Simulation summary

According to HSE06 with spin–orbit coupling, the interface of Zn$_{0.875}$Mg$_{0.125}$S$_{0.0625}$Te$_{0.9375}$ with ZnTe on GaSb(001) has an electron barrier from the first layer into the second of 0.118 eV, a hole barrier from the first layer into the second of -0.130 eV, a calculated first layer's gap of 1.970 eV and a calculated second layer's gap of 1.959 eV.
According to HSE06 with spin–orbit coupling, AlAs0.625Sb0.375/In0.375Ga0.625As on InP(110) has an electron barrier from the first layer into the second of -0.867 eV, a hole barrier from the first layer into the second of -0.126 eV, a calculated first layer's gap of 1.568 eV and a calculated second layer's gap of 0.575 eV.
According to dielectric-dependent PBE0, amorphous Be2Ta2O7 on 4H-SiC (remark: a learned potential made the glass) has a calculated insulator gap of 6.199 eV.
At the r2SCAN with HSE06 band edges level, the crystalline Tc–HfSiO$_4$ interface (remark: a learned potential made the glass; doubtful) shows a hole barrier of 4.334 eV.